DFT results

GGA-PBEsol predicts that K₂CoPdF₆ (P4/mmm, no. 123) has a crystallographic density Dx of 4.159 g cm⁻³ and a mean nearest-neighbor separation of 2.190 Å.
r²SCAN gives Zr₄AgCu (C2/m, no. 12) a ΔHf of -0.11 eV/atom.
rSCAN predicts that cubic barium titanate (Pm3̄m, no. 221) (remark: doubtful) has an orientationally averaged effective hole mass (harmonic average) of 1.177 m_0.
mBJ predicts that CdHg₂Se₃ (Imm2, no. 44) has a theoretical smallest valence-to-conduction band gap at the same k-point of 0.638 eV.